When the band of the Si-O stretch of OH bonded to Hf and Si (one mode per cell) at the reacting site after the step O-HfCl3* + iPrOH → O-HfCl2(OiPr)* + HCl (earlier: HfCl4 binds at O-H and loses Cl as HCl) on hydroxylated α-cristobalite SiO₂(101) (single silanols, 4.9 OH/nm²) (lateral cell size 1.6 nm²) is calculated with DFT-PBEsol (remark: another conformer than in r2SCAN+rVV10; the product may have lower forms), the average interatomic distance in the bonds that stretch is 1.680 Å.